Calculated properties

A neutral Ag vacancy in Ag2Mg7SnTe10 (space group P2) (Ag-rich) was studied in r2SCAN+rVV10, where its defect formation energy equals 1.1 eV.
Within DFT-r2SCAN, a neutral Vac_Ti center in wurtzite-derived TiZnN2 (titanium-rich environment) is found to have a defect formation energy of 9.7 eV.
A neutral Vac_Pd center in Pd6TaHf (space group P63/mmc) (palladium-rich environment) was studied in DFT-r2SCAN, where its defect formation energy equals 2.3 eV.
A neutral Vac_O center in PaGaO4 (space group P2/c) (oxygen-rich environment) was studied in DFT-r2SCAN, where its defect formation energy equals 5.2 eV.
Within DFT-r2SCAN, a neutral Vac_O center in perovskite TiCaO3 (space group Pnma) (oxygen-rich environment) is found to have a defect formation energy of 5.7 eV.
Within DFT-r2SCAN, a neutral Vac_Mg center in Al2Mg2LiPTe4 (space group P21) (magnesium-rich environment) is found to have a defect formation energy of 3.9 eV.
A neutral Vac_N center in Hf7YbO6N6 (space group Pa-3) (nitrogen-rich environment) was studied in DFT-r2SCAN, where its defect formation energy equals 4.4 eV.
Within r2SCAN+rVV10, a neutral Vac_Te center in ZnLa2BaTe5 (space group I4/mcm) (tellurium-rich environment) is found to have a defect formation energy of 1.7 eV.
A neutral Hf vacancy in Hf2Sb (space group I4/mmm) (Hf-rich) was studied in DFT-r2SCAN, where its defect formation energy equals 0.8 eV.
Within DFT-r2SCAN, a neutral Vac_Ni center in PdNiTi6 (space group Pm-3) (nickel-rich environment) is found to have a defect formation energy of 3.3 eV.
A neutral Vac_O center in Al4CdO7 (space group C2/c) (oxygen-rich environment) was studied in DFT-r2SCAN, where its defect formation energy equals 6.1 eV.
A neutral Cd vacancy in CdP2H (space group C2/c) (Cd-rich) was studied in DFT-r2SCAN, where its defect formation energy equals 2.1 eV.